DFT results

formula & system & theory & remark & result \\
\hline
H₃O⁺-assisted cleavage of the Sc–O bond by HF in water for the ScF₂(H₂O)-OSc(OH)₂(H₂O) cluster model of Sc₂O₃ & with 3 extra waters treated explicitly, 1 mol L⁻¹ preassembled etchant, metal first coordinates the incoming group & ωB97M-V/C-PCM//B3LYP-D4 & this method missed its lab check; includes the metal's uptake of water; the metal may hold too few waters; forms with a further bridge, which can be much lower, were left out & Gibbs energy of the reactant complex relative to the separated reactants (25 °C) -172.0 kJ/mol; Gibbs energy of the first transition state relative to the separated reactants (Sc-F forms, 25 °C) -167.8 kJ/mol; Gibbs energy of the intermediate relative to the separated reactants (with the bond whole and a new group other than water on the metal, 25 °C) -233.4 kJ/mol; Gibbs energy of the second transition state relative to the separated reactants (Sc-O breaks, 25 °C) -181.8 kJ/mol; Gibbs energy of the product complex relative to the separated reactants (25 °C) -206.9 kJ/mol \\
reaction SiH₂(OH)-Si(SiH₃)₃ + H2O (Si-Si cleavage, aqueous, Si cluster model) & model with 3 extra explicit waters, reacting directly in pure water without forming an adduct & LC-ωPBE-D3(BJ)/SMD//B3LYP-D4 & this method missed its lab check & Gibbs energy of the reactant complex relative to the separated reactants (25 °C) 12.3 kJ/mol; Gibbs energy of the first transition state relative to the separated reactants (Si-O forms, Si-Si breaks and H transfer, 25 °C) 86.5 kJ/mol; Gibbs energy of the intermediate relative to the separated reactants (with the bond broken and a new group on the center, 25 °C) 62.9 kJ/mol; Gibbs energy of the product complex relative to the separated reactants (25 °C) -62.0 kJ/mol \\
OH⁻-mediated In–As bond scission in the InAs model cluster In(OH)₂(H₂O)-AsH₂ in water & hydrolytic pathway, 1 M etchant, 3 added explicit waters & PBE0-D3(BJ)/SMD//B3LYP-D4 & this method missed its lab check; includes the metal's uptake of water; the metal may hold too few waters & Gibbs energy of the reactant complex relative to the separated reactants (25 °C) -38.3 kJ/mol; Gibbs energy of the intermediate relative to the separated reactants (with the bond broken and no new group other than water on the metal, 25 °C) 68.7 kJ/mol; Gibbs energy of the second transition state relative to the separated reactants (H transfer, 25 °C) 77.6 kJ/mol; Gibbs energy of the product complex relative to the separated reactants (25 °C) 20.1 kJ/mol \\
the aqueous cleavage of the Si-Cl bond of SiCl3-Cl by water & 3 further explicit waters, in pure water, associative path & DLPNO-CCSD(T)/CBS//B3LYP-D4 plus ωB97M-V/SMD solvation & this method missed its lab check & Gibbs energy of the reactant complex relative to the separated reactants (25 °C) 28.4 kJ/mol; Gibbs energy of the first transition state relative to the separated reactants (Si-O forms, 25 °C) 51.3 kJ/mol; Gibbs energy of the first intermediate relative to the separated reactants (adduct, 25 °C) 23.1 kJ/mol; Gibbs energy of the second transition state relative to the separated reactants (H transfer, 25 °C) 31.4 kJ/mol; Gibbs energy of the second intermediate relative to the separated reactants (adduct, 25 °C) 15.6 kJ/mol; Gibbs energy of the third transition state relative to the separated reactants (Si-Cl breaks, 25 °C) 19.1 kJ/mol \\
wet-etch step in which aqueous F⁻ breaks the Ge-H bond of the germanium model cluster GeH₂(GeH₃)-H & adduct-free direct pathway, 1 M etchant, 3 added explicit waters & ωB97M-V/SMD//B3LYP-D4 & this method missed its lab check & Gibbs energy of the reactant complex relative to the separated reactants (25 °C) 33.1 kJ/mol; Gibbs energy of the transition state relative to the separated reactants (Ge-F forms, Ge-H breaks and H transfer, 25 °C) 175.7 kJ/mol; Gibbs energy of the product complex relative to the separated reactants (25 °C) 53.5 kJ/mol \\
reaction of HCl with the yttrium silicate model compound Y(OH)₂(H₂O)-OSi(OH)₃ to break the Y–O bond under aqueous conditions & with 3 extra waters treated explicitly, 1 mol L⁻¹ preassembled etchant, metal first coordinates the incoming group & ωB97M-V/C-PCM//B3LYP-D4 & this method missed its lab check; includes the metal's uptake of water; the metal may hold too few waters; forms with a further bridge, which can be much lower, were left out & Gibbs energy of the reactant complex relative to the separated reactants (25 °C) -150.3 kJ/mol; Gibbs energy of the first transition state relative to the separated reactants (Y-Cl forms, 25 °C) -143.2 kJ/mol; Gibbs energy of the intermediate relative to the separated reactants (with the bond whole and a new group other than water on the metal, 25 °C) -154.5 kJ/mol; Gibbs energy of the second transition state relative to the separated reactants (Y-O breaks, 25 °C) -117.8 kJ/mol; Gibbs energy of the product complex relative to the separated reactants (25 °C) -112.5 kJ/mol \\
aqueous oxidation of the Si-Si bond of Si(OH)-Si at a corner of a ten-atom cage cut from silicon and capped with H, as on a (111) face (a cluster model of silicon) by H2O2 & 3 additional explicit water molecules, 1 M etchant, stepwise oxidation & ωB97M-V/C-PCM//B3LYP-D4 & this method missed its lab check & Gibbs energy of the reactant complex relative to the separated reactants (25 °C) 21.0 kJ/mol; Gibbs energy of the first intermediate relative to the separated reactants (adduct, 25 °C) 86.4 kJ/mol; Gibbs energy of the second transition state relative to the separated reactants (H transfer, 25 °C) 100.2 kJ/mol; Gibbs energy of the second intermediate relative to the separated reactants (adduct, 25 °C) 72.3 kJ/mol; Gibbs energy of the third transition state relative to the separated reactants (Si-O forms, Si-Si breaks, O-O breaks and 2 H transfers, 25 °C) 91.8 kJ/mol; Gibbs energy of the product complex relative to the separated reactants (25 °C) -486.3 kJ/mol \\
the aqueous cleavage of the Si-O bond of Si(OH)3-OSi(OSiH3)3 (a cluster model of SiO2) by HF & 3 further explicit waters, etchant at 1 mol/L, associative path & r2SCAN-D4/SMD//B3LYP-D4 & this method missed its lab check & Gibbs energy of the reactant complex relative to the separated reactants (25 °C) 16.4 kJ/mol; Gibbs energy of the first transition state relative to the separated reactants (Si-F forms and 3 H transfers, 25 °C) 53.3 kJ/mol; Gibbs energy of the first intermediate relative to the separated reactants (adduct, 25 °C) 9.9 kJ/mol; Gibbs energy of the second intermediate relative to the separated reactants (adduct, 25 °C) 21.2 kJ/mol; Gibbs energy of the third transition state relative to the separated reactants (Si-O breaks and H transfer, 25 °C) 36.2 kJ/mol; Gibbs energy of the product complex relative to the separated reactants (25 °C) 8.8 kJ/mol \\
Si–Si bond rupture in aqueous medium with HF as the etching species (silicon represented by the cluster Si(OH)₃–SiH₂OH) & 3 extra explicit H2O, [etchant] = 1 M, associative pathway & PBE0-D3(BJ)/SMD//B3LYP-D4 & this method missed its lab check & Gibbs energy of the reactant complex relative to the separated reactants (25 °C) 9.0 kJ/mol; Gibbs energy of the first transition state relative to the separated reactants (Si-F forms and H transfer, 25 °C) 52.4 kJ/mol; Gibbs energy of the first intermediate relative to the separated reactants (adduct, 25 °C) 30.2 kJ/mol; Gibbs energy of the second transition state relative to the separated reactants (Si-Si breaks, 25 °C) 80.8 kJ/mol; Gibbs energy of the second intermediate relative to the separated reactants (with the bond broken and a new group on the center, 25 °C) 48.7 kJ/mol; Gibbs energy of the third transition state relative to the separated reactants (2 H transfers, 25 °C) 56.3 kJ/mol \\
aqueous-phase Si–O bond scission in the SiO₂ model cluster SiF₃-OSiH₃ by H2O with the assistance of H₂PO₄⁻ & 3 extra explicit H2O, [etchant] = 1 M, associative pathway & LC-ωPBE-D3(BJ)/SMD//B3LYP-D4 & this method missed its lab check & Gibbs energy of the reactant complex relative to the separated reactants (25 °C) 20.9 kJ/mol; Gibbs energy of the first transition state relative to the separated reactants (Si-O forms, 25 °C) 29.9 kJ/mol; Gibbs energy of the first intermediate relative to the separated reactants (adduct, 25 °C) -1.9 kJ/mol; Gibbs energy of the second intermediate relative to the separated reactants (adduct, 25 °C) -17.4 kJ/mol; Gibbs energy of the third intermediate relative to the separated reactants (adduct, 25 °C) 10.1 kJ/mol; Gibbs energy of the fourth transition state relative to the separated reactants (Si-O breaks, 25 °C) 34.2 kJ/mol \\
wet-etch step in which H₃PO₄ in water breaks the Ga-P bond of the GaP cluster model GaCl₂(H₂O)-PH₂ & 1 M etchant, 3 more waters treated explicitly, bond from the metal to the incoming group forms first & ωB97M-V/SMD//B3LYP-D4 & this method missed its lab check; includes the metal's uptake of water; the metal may hold too few waters & Gibbs energy of the reactant complex relative to the separated reactants (25 °C) 8.7 kJ/mol; Gibbs energy of the first transition state relative to the separated reactants (Ga-O forms, 25 °C) 38.5 kJ/mol; Gibbs energy of the first intermediate relative to the separated reactants (with the bond whole and a new group other than water on the metal, 25 °C) -14.3 kJ/mol; Gibbs energy of the second transition state relative to the separated reactants (2 H transfers, 25 °C) 35.6 kJ/mol; Gibbs energy of the second intermediate relative to the separated reactants (with the bond whole and a new group other than water on the metal, 25 °C) -4.0 kJ/mol; Gibbs energy of the third transition state relative to the separated reactants (Ga-P breaks, 25 °C) 0.1 kJ/mol \\
the aqueous cleavage of the Si-C bond of Si(OSiH3)3-CH3 (a cluster model of a low-k organosilicate) by HF2⁻ & 3 further explicit waters, etchant at 1 mol/L, associative path & ωB97M-V/C-PCM//B3LYP-D4 & this method missed its lab check & Gibbs energy of the reactant complex relative to the separated reactants (25 °C) 38.3 kJ/mol; Gibbs energy of the first transition state relative to the separated reactants (Si-F forms, 25 °C) 62.3 kJ/mol; Gibbs energy of the intermediate relative to the separated reactants (adduct, 25 °C) 56.0 kJ/mol; Gibbs energy of the second transition state relative to the separated reactants (Si-C breaks and H transfer, 25 °C) 171.1 kJ/mol; Gibbs energy of the product complex relative to the separated reactants (25 °C) -84.8 kJ/mol \\
wet-etch step in which H₃PO₄ in water breaks the Si-N bond of the SiCN cluster model Si(NH₂)₃-N(CH₃)₂ & 3 extra explicit H2O, [etchant] = 1 M, associative pathway & PBE0-D3(BJ)/SMD//B3LYP-D4 & this method missed its lab check & Gibbs energy of the reactant complex relative to the separated reactants (25 °C) -46.5 kJ/mol; Gibbs energy of the first transition state relative to the separated reactants (Si-O forms and H transfer, 25 °C) -7.8 kJ/mol; Gibbs energy of the intermediate relative to the separated reactants (adduct, 25 °C) -97.5 kJ/mol; Gibbs energy of the second transition state relative to the separated reactants (Si-N breaks, 25 °C) -50.7 kJ/mol; Gibbs energy of the product complex relative to the separated reactants (25 °C) -114.4 kJ/mol \\
Ge–H bond scission by OH⁻(aq) in the SiGe model cluster GeH(SiH₃)₂–H & adduct-free direct pathway, 1 M etchant, 3 added explicit waters & LC-ωPBE-D3(BJ)/SMD//B3LYP-D4 & this method missed its lab check & Gibbs energy of the reactant complex relative to the separated reactants (25 °C) 34.9 kJ/mol; Gibbs energy of the transition state relative to the separated reactants (Ge-O forms, Ge-H breaks and H transfer, 25 °C) 129.9 kJ/mol; Gibbs energy of the product complex relative to the separated reactants (25 °C) 28.1 kJ/mol \\
the aqueous cleavage of the Si-N bond of Si(NHSiH3)2(OH)-NHSiH3 (a cluster model of silicon nitride) by NH2O⁻ & 3 further explicit waters, etchant at 1 mol/L, associative path & PBE0-D3(BJ)/SMD//B3LYP-D4 & this method missed its lab check & Gibbs energy of the reactant complex relative to the separated reactants (25 °C) -17.2 kJ/mol; Gibbs energy of the first transition state relative to the separated reactants (Si-O forms, 25 °C) 32.1 kJ/mol; Gibbs energy of the first intermediate relative to the separated reactants (adduct, 25 °C) 17.4 kJ/mol; Gibbs energy of the second transition state relative to the separated reactants (H transfer, 25 °C) 31.7 kJ/mol; Gibbs energy of the second intermediate relative to the separated reactants (adduct, 25 °C) 34.0 kJ/mol; Gibbs energy of the third transition state relative to the separated reactants (Si-N breaks, 25 °C) 42.0 kJ/mol \\
the aqueous cleavage of the Si-O bond of Si(OSiH3)2(OH)-OH (a cluster model of SiO2) by HF with H3O⁺ & 3 further explicit waters, etchant at 1 mol/L, its parts already together, associative path & LC-ωPBE-D3(BJ)/SMD//B3LYP-D4 & this method missed its lab check & Gibbs energy of the reactant complex relative to the separated reactants (25 °C) 24.5 kJ/mol; Gibbs energy of the first transition state relative to the separated reactants (Si-F forms and H transfer, 25 °C) 76.3 kJ/mol; Gibbs energy of the first intermediate relative to the separated reactants (adduct, 25 °C) 51.0 kJ/mol; Gibbs energy of the second intermediate relative to the separated reactants (adduct, 25 °C) 37.3 kJ/mol; Gibbs energy of the third intermediate relative to the separated reactants (adduct, 25 °C) 40.8 kJ/mol; Gibbs energy of the fourth intermediate relative to the separated reactants (adduct, 25 °C) 27.5 kJ/mol \\